Computed values

Q: What does DFT-LDA give for In substituting for Ir (site 3 of 3) in WIr2Co (space group Amm2) (1 in 16) (remark: doubtful)?
A: The total spin magnetic moment of the cell is 1.778 μB.

Task: estimate the r2SCAN meta-GGA result for Zr_Ga (site 1 of 3) in Ga7Te10 (space group R32) (substitution level 1/14).
Answer: total spin magnetic moment of the cell 0.999 μB and maximum site-projected spin moment 0.501 μB

Q: What does DFT-LDA give for a neutral Mo-on-Te antisite in Mo2S3Te (space group C2/m) (24-atom cell)?
A: The total spin magnetic moment of the cell is 2 μB and the maximum site-projected spin moment is 2.079 μB.

Q: What does DFT (PBEsol) give for Pt_Ru in B20 RuSi (substitution level 1/16) (remark: doubtful: the moment doesn't fit the electron count, so bands are partly filled on this k-mesh)?
A: The total spin magnetic moment of the cell is 0.905 μB and the maximum site-projected spin moment is 0.089 μB.

Task: estimate the r2SCAN meta-GGA result for Cs_Ra in Ra2YOsO6 (space group Fm-3m) (substitution level 1/8) (remark: not the ground state).
Answer: total spin magnetic moment of the cell 11 μB and maximum site-projected spin moment 1.461 μB

Q: What does r2SCAN meta-GGA give for Cl substituting for Te in TiFeTe (space group F-43m) (1 in 16)?
A: The total spin magnetic moment of the cell is 1 μB and the maximum site-projected spin moment is 0.287 μB.

Q: What does r2SCAN meta-GGA give for P substituting for Se in AuGaSe2 (space group P42/m) (1 in 16)?
A: The total spin magnetic moment of the cell is 1 μB and the maximum site-projected spin moment is 0.348 μB.

Task: estimate the r2SCAN meta-GGA result for Sb_S (5-fold site) in SrSnS3 (space group Cmcm) (substitution level 1/18).
Answer: total spin magnetic moment of the cell 1 μB and maximum site-projected spin moment 0.414 μB

Q: What does rVV10 give for Mn_Te (site 3 of 3) in α-As2Te3 (space group C2/m) (substitution level 1/18) (remark: doubtful: the moment doesn't fit the electron count, so bands are partly filled on this k-mesh)?
A: The total spin magnetic moment of the cell is 3.763 μB and the maximum site-projected spin moment is 3.690 μB.

Task: estimate the r2SCAN meta-GGA result for a neutral F interstitial in Cs2MnSe2 (space group Ibam) (30-atom cell) (remark: not the ground state).
Answer: total spin magnetic moment of the cell 29 μB and maximum site-projected spin moment 4.448 μB

Q: What does r2SCAN+rVV10 give for S substituting for O (site 2 of 3) in Sr2MnGe2O7 (space group P-421m) (1 in 28)?
A: The total spin magnetic moment of the cell is 20 μB and the maximum site-projected spin moment is 4.199 μB.

Q: What does DFT (PBEsol) give for N_O (site 2 of 6) in MgScTaO5 (space group Amm2) (substitution level 1/30)?
A: The total spin magnetic moment of the cell is 1 μB and the maximum site-projected spin moment is 0.517 μB.